Simulation summary

## gaseous MnBr3
PBE0-D3(BJ) results
d(Mn-Br), centre to ligand: 2.289 Å
IAO charge on the central Mn: 1.25 e
q(Mn) of the central atom from Bader analysis: 1.37 e